{"compound": "olivine-type Mn2SiS4", "space_group": "Pnma", "method": "r²SCAN+rVV10", "density ρ [g/cm³]": 3.26, "energy relative to the most stable decomposition products [meV atom⁻¹]": -23, "crystal binding energy relative to isolated atoms [eV/atom]": 4.41, "experimental value": "Mn2SiS4 (phase not stated): density 3.11 g/cm³ (orthorhombic)"}